LDA gives W3Si4 (I4/mmm) an average DOS within approximately ±0.2 eV of the Fermi level of 0.171 states/eV per atom.
HSE06 gives Ag₃Ga (Pm3̄m, cubic) ((111)-plane biaxial strain: +0.8%) an average DOS within approximately ±0.2 eV of the Fermi level of 0.284 states/eV per atom, a ⟨v_F⟩ of 12.75 10⁵ m/s, a strain energy per atom of 1.013 meV atom⁻¹ and an avg. in-plane stress (+ = tension) of 1.197 GPa.
HISS predicts that ZrIrNiSi₂ (I4̄m2, tetragonal) has an average DOS within approximately ±0.2 eV of the Fermi level of 0.382 states/eV per atom, a shear modulus (VRH average) of 115.0 GPa, a polycrystalline Young's modulus (Hill) of 294.4 GPa, a C11 of 349.6 GPa, a C12 of 161.5 GPa and a C13 of 143.1 GPa.
BEEF-vdW predicts that PdAuAgSn₂ (P3m1, trigonal) (lattice fixed to that of PdAuCuSn₂) has an average DOS within approximately ±0.2 eV of the Fermi level of 0.314 states/eV per atom.
OFR2 predicts that ZrW₂Mo₂C₅ (P3m1, trigonal) (lattice fixed to that of TaW₂Mo₂C₅) has an average DOS within approximately ±0.2 eV of the Fermi level of 0.368 states/eV per atom.
HSE06 predicts that Li5In4 (P-3m1) has an average DOS within approximately ±0.2 eV of the Fermi level of 0.146 states/eV per atom.
PBEsol predicts that Lu2PdAg (P4/mmm) (on the lattice of Y2PdAg) has an average DOS within approximately ±0.2 eV of the Fermi level of 0.671 states/eV per atom.
PBEsol gives Pd₂AgZn (Fm3̄m, cubic) an average DOS within approximately ±0.2 eV of the Fermi level of 0.202 states/eV per atom, a ⟨v_F⟩ of 8.991 10⁵ m/s, a direction-averaged Drude plasma frequency of 5.828 eV and a bulk resistivity × MFP, directional mean of 15.98 10⁻¹⁶ Ω m².